We ran a mean-field microkinetic model on RPBE//rev-vdW-DF2 (worse than guessing on published processes) on thermal ALD Rh on Rh(211), pulse sequence [RhCl(CO)<sub>2</sub>]2 → Si<sub>2</sub>H<sub>6</sub> (doses: 10 Pa for 2 s then 100 Pa for 10 s, with 5 s purges) (remark: this model missed its lab check; every site acts as a step edge in the model; the model has no sink for the precursor's carbon, so any that stays limits growth; some by-products' volatility is assumed; saturation is unsure, as dense layers rebuild the surface; unlimited, CVD-like growth from an endless supply of gas, with solid Rh2Si favoured; growth counts as unlimited only by its amount, and may be saturated) and found that its net Rh GPC at 100 °C is 49 atoms/nm².